a-SiO₂ (4.1 OH/nm²), O atom (in C4H11O3Si; bonded to H and Si; donating an H bond to O) of the adsorbed product of the step O-Si(OEt)3* + H2O → O-Si(OH)(OEt)2* + EtOH (earlier: Si(OEt)4 binds at O-H and loses OEt as EtOH), 0.69 nm⁻² coverage by PBEsol ΔSCF on r2SCAN+rVV10 geometries (remark: its lab check passed, but had no case like this; one small patch, and a learned potential made the glass; the surface is metastable, as it has a lower form; the product may have lower forms) -> O 1s core-electron binding energy (CEBE) from the adsorbate-free substrate's vacuum level on a scale anchored to one measured line 537.93 eV, O 1s relative binding energy (substrate line set to zero) -0.23 eV